Calculations on a vacancy of P in zinc-blende InP [F-43m] (charge +1) with DFT (r2SCAN) (remark: such values missed their lab check, which had only other elements; one k-point can split like atoms by about 0.3 eV) yield an initial-state In 3d binding-energy shift from the perfect crystal (mean over 2 atoms 2.1 Å from the defect's centre) of 0.67 eV, an initial-state In 3d binding-energy shift from the perfect crystal (one atom 2.8 Å from the defect's centre) of 0.87 eV, an initial-state In 3d binding-energy shift from the perfect crystal (one atom 2.9 Å from the defect's centre) of 0.90 eV, an initial-state P 2p binding-energy shift from the perfect crystal (mean over 2 atoms 4.0 Å from the defect's centre) of 0.30 eV, an initial-state P 2p binding-energy shift from the perfect crystal (mean over 4 atoms 4.1 Å from the defect's centre) of 0.15 eV and an initial-state P 2p binding-energy shift from the perfect crystal (mean over 2 atoms 4.2 Å from the defect's centre, the lower in value of 2 sorts there) of 0.36 eV.